Calculated properties

Ag1 F5 Hf1 (Immm, no. 71), (010)-oriented surface, top layer F, then AgHfF3, from the bulk band edges
functional: r2SCAN meta-GGA
electron affinity: 4.02 eV